DFT results

DFT-r2SCAN predicts that Ca2Zn3Si (Fmmm) has a mean Bader atomic volume of calcium of 14.0 Å³, a mean Bader atomic volume of zinc of 22.6 Å³ and a mean Bader atomic volume of silicon of 28.6 Å³.
DFT-r2SCAN predicts that Sr2LaSi4 (Immm) has a mean Bader atomic volume of strontium of 20.9 Å³, a mean Bader atomic volume of lanthanum of 24.0 Å³ and a mean Bader atomic volume of silicon of 26.9 Å³.
DFT-r2SCAN predicts that SrCaAgIn (F-43m) has a mean Bader atomic volume of strontium of 20.6 Å³, a mean Bader atomic volume of calcium of 16.3 Å³, a mean Bader atomic volume of silver of 36.6 Å³ and a mean Bader atomic volume of indium of 43.6 Å³.
DFT-r2SCAN predicts that CaPd₈Al₄ (I4/mmm) has a mean Bader atomic volume of calcium of 12.6 Å³, a mean Bader atomic volume of palladium of 20.4 Å³ and a mean Bader atomic volume of aluminum of 7.0 Å³.
DFT-r2SCAN predicts that Ta₅Ge₃C (P6₃/mcm) has a mean Bader atomic volume of tantalum of 14.2 Å³, a mean Bader atomic volume of germanium of 18.1 Å³ and a mean Bader atomic volume of carbon of 10.7 Å³.
DFT-r2SCAN predicts that Mn₂NiPd₅ (I4/mmm) has a mean Bader atomic volume of manganese of 10.7 Å³, a mean Bader atomic volume of nickel of 12.4 Å³ and a mean Bader atomic volume of palladium of 16.1 Å³.
r²SCAN+rVV10 predicts that Cs₂Ce₂CrSe₆ (C2/m) has a mean Bader atomic volume of cesium of 38.4 Å³, a mean Bader atomic volume of cerium of 20.2 Å³, a mean Bader atomic volume of chromium of 11.4 Å³ and a mean Bader atomic volume of selenium of 36.6 Å³.
DFT-r2SCAN predicts that Sc₂CuIn (Fm3̄m) has a mean Bader atomic volume of scandium of 12.4 Å³, a mean Bader atomic volume of copper of 23.3 Å³ and a mean Bader atomic volume of indium of 31.4 Å³.
r²SCAN+U+rVV10 gives Sr2CuO2IBr (I4mm) a mean Bader atomic volume of strontium of 17.0 Å³, a mean Bader atomic volume of copper of 10.5 Å³, a mean Bader atomic volume of oxygen of 12.8 Å³, a mean Bader atomic volume of iodine of 43.5 Å³ and a mean Bader atomic volume of bromine of 34.8 Å³.
DFT-r2SCAN predicts that ScZnGa₆ (Cmmm) has a mean Bader atomic volume of scandium of 11.6 Å³, a mean Bader atomic volume of zinc of 16.2 Å³ and a mean Bader atomic volume of gallium of 18.7 Å³.
DFT-r2SCAN gives FeIr₄Al₅ (P4/mmm) a mean Bader atomic volume of iron of 17.7 Å³, a mean Bader atomic volume of iridium of 22.6 Å³ and a mean Bader atomic volume of aluminum of 4.4 Å³.
r²SCAN+rVV10 predicts that Fr₂RbAlCl₆ (Fm3̄m) has a mean Bader atomic volume of francium of 44.0 Å³, a mean Bader atomic volume of rubidium of 25.1 Å³, a mean Bader atomic volume of aluminum of 4.2 Å³ and a mean Bader atomic volume of chlorine of 32.6 Å³.
DFT-r2SCAN predicts that Zr₄Cr₂Ge₅ (Ibam) has a mean Bader atomic volume of zirconium of 15.1 Å³, a mean Bader atomic volume of chromium of 12.5 Å³ and a mean Bader atomic volume of germanium of 21.8 Å³.
r²SCAN+rVV10 gives Hg3TeCl4 (Pbca) a mean Bader atomic volume of mercury of 23.7 Å³, a mean Bader atomic volume of tellurium of 34.0 Å³ and a mean Bader atomic volume of chlorine of 28.5 Å³.
DFT-r2SCAN predicts that BaCaAu₂Zn₂ (P3̄m1) has a mean Bader atomic volume of barium of 28.9 Å³, a mean Bader atomic volume of calcium of 13.4 Å³, a mean Bader atomic volume of gold of 32.3 Å³ and a mean Bader atomic volume of zinc of 20.4 Å³.
DFT-r2SCAN predicts that Y₃PdSi₂ (Pnma) has a mean Bader atomic volume of yttrium of 17.3 Å³, a mean Bader atomic volume of palladium of 24.2 Å³ and a mean Bader atomic volume of silicon of 30.7 Å³.